Simulation summary

α-cristobalite SiO<sub>2</sub>(101) with 4.9 Q3 silanols per nm², etch step (*O)3Si(OH) + HI(g) → (*O)3SiI + H2O(g) (HI replacing OH), simulation cell with a 1.63 nm² cross-section parallel to the surface by HSE06-D3(BJ)//r2SCAN+rVV10 (remark: r2SCAN+rVV10 missed its lab check on barriers) -> intrinsic barrier from the adsorbed state 0.89 eV, relative energy of the transition state, with the separated reactants as zero 0.54 eV, activation energy of the reverse reaction, measured from the adsorbed products 0.83 eV
stepped H-covered Si(001)-(2×1) with SB steps of the rebonded type, reaction PH3(g) + H* → PH2* + H2(g) (exchange with a surface group; the two bonds swap partners) at a surface Si atom that is rebonded to a step, cell cross-section 4.73 nm² parallel to the surface by HSE06-D3(BJ)//r2SCAN+rVV10 (remark: not checked against measurements) -> forward reaction barrier from the adsorbed state 2.19 eV, ΔE‡ measured from the infinitely separated reactants 1.84 eV, reverse reaction barrier relative to the adsorbed product state 2.26 eV, energetic span of the reaction path, desorption included (largest rise from any state to a later one) 2.19 eV
Cu<sub>2</sub>O(100) with 5.6 bridging OH per 100 Å² (model for the native oxide on copper), reaction EtOH → OEt* + H* (by O-H scission; EtOH = ethanol), cell footprint 1.43 nm² by HSE06-D3(BJ)//r2SCAN+rVV10 (remark: r2SCAN+rVV10 missed its lab check on barriers) -> transition-state energy relative to the adsorbed state 0.73 eV, transition-state level, with the zero of energy at the separated reactants -0.02 eV
OH-functionalized (0001) surface of 4H-SiC (one Si–OH bond per top Si atom), etch step (*C)3Si(OH) + HF(g) → (*C)3SiF + H2O(g) (HF replacing OH), computational cell spanning 0.98 nm² in the surface plane by RPBE//r2SCAN+rVV10 (remark: r2SCAN+rVV10 missed its lab check on barriers; on the hexagonally stacked one of this polytype's two terraces) -> ΔE‡ relative to the adsorbed reactants 1.98 eV, transition-state energy minus the sum of the isolated reactant energies 1.79 eV, activation energy of the reverse reaction starting from the adsorbed products 2.18 eV
unpassivated a-HfO<sub>2</sub> surface, reaction MoO2Cl2 → MoO2Cl* + Cl* (dissociative adsorption), calculated in a cell of 1.19 square nanometers by r2SCAN+rVV10 (remark: this method missed its lab check on barriers; a lower path may exist; no saddle was found; one patch of a glass that a learned potential made) -> activation barrier (from the start of the path) 0.00 eV
otherwise clean 1 ML Ge/Si(001)-(2×1), reaction GeH2* → Ge* + H2(g) (elimination from an adsorbed fragment; the group's H leaves with one of its own H atoms) bridging neighbouring atoms of two dimers in one row (Ge and Ge), cell cross-section 2.36 nm² parallel to the surface by r2SCAN+rVV10 (remark: not checked against measurements; other bonds change too; the surface rearranged as it relaxed) -> barrier height 1.21 eV, reverse reaction barrier relative to the adsorbed product state 0.98 eV
amorphous Al2O3, reaction Al-O + H2O → Al-OH + H-O of one molecule with one Al-O bond, at one 1.72 Å bond picked for a low transition state, with the attacked Al bonded to 4 O, and the leaving O to 3 Al at angles of 127° and 148° to the bond by r2SCAN on r2SCAN+rVV10 geometries (remark: barely checked against measurements; a learned potential made the glass; other bonds change too; probably about 0.2 eV too low, to judge by coupled cluster on molecules; the search is unsure in glasses with a metal; includes the molecule's move from another atom, where it may react more easily; the attacked bond doesn't fully break; a higher saddle may lie on the way) -> transition-state energy above the molecule's lowest state beside the bond 0.48 eV
amorphous Si3N4 with 4.3 NH2 and 4.3 NH per nm², reaction N-H* + HfCl4 → N-HfCl3* + HCl (first ligand exchange), cell cross-section 1.16 nm² parallel to the surface by ωB97M-V//r2SCAN+rVV10 (remark: r2SCAN+rVV10 missed its lab check on barriers; a lower path may exist; its edge-sharing tetrahedra may be unusually reactive; one patch of a glass that a learned potential made) -> forward reaction barrier from the adsorbed state 1.26 eV, ΔE‡ measured from the infinitely separated reactants -1.04 eV, E<sub>a</sub>,rev (from an intermediate) 0.34 eV, energetic span of the reaction path, desorption included (largest rise from any state to a later one) 1.52 eV
bare TiN(100), reaction SiMe(NMe2)3 → SiMe(NMe2)2* + NMe2* (SiMe(NMe2)3 = tris(dimethylamino)(methyl)silane), 1.16 nm² cell by r2SCAN+rVV10 (remark: this method missed its lab check on barriers) -> transition-state energy relative to the adsorbed state 0.61 eV, transition-state level, with the zero of energy at the separated reactants -0.70 eV